- MgYPdAu (F-43m), (110)-oriented surface, film thickness 7.2 Å: hybrid DFT (HSE06) E_vac − EF 3.37 eV
- W3RuIr2 (P4/mmm), (101)-oriented surface, film thickness 5.4 Å: DFT (r2SCAN) E_vac − EF 4.61 eV
- PtPd4Bi (C2/m), (100) surface, 9.3 Å film: DFT (r2SCAN) E_vac − EF 4.82 eV
- VRu3 (P6_3/mmc), (0001)-oriented surface, film thickness 6.3 Å: hybrid DFT (HSE06) E_vac − EF 4.54 eV
- V2RhPt3 (Pmm2), (110)-oriented surface, film thickness 8.7 Å: SG4 E_vac − EF 4.97 eV
- Au2CuSn4 (C2/m), (001)-oriented surface, film thickness 11.7 Å: HSE12 E_vac − EF 4.34 eV
- Rh2In3, film with its surfaces parallel to the (0001) planes, thickness ≈ 11 Å, Al substituted for the outermost In: hybrid DFT (HSE06) E_vac − EF 4.57 eV
- Nb6VPd (I4/mmm), (100)-oriented surface, film thickness 9.1 Å: r²SCAN+SOC E_vac − EF 4.36 eV
- La8PdSn2, film with its surfaces parallel to the (001) planes, thickness ≈ 13 Å, indices referred to the ordered cell, Ce substituted for the outermost La: DFT (PBEsol) E_vac − EF 3.17 eV
- Sr3RhN3 (P6_3/m), (0001)-oriented surface, film thickness 10.5 Å: r²SCAN+SOC E_vac − EF 2.82 eV
- Au3GaSn (P2_1/m), (010)-oriented surface, film thickness 4.2 Å: r²SCAN+SOC E_vac − EF 4.52 eV
- Pd8SbTe2 (C2/m), (100) surface, 21.4 Å film: DFT (PBEsol) E_vac − EF 4.57 eV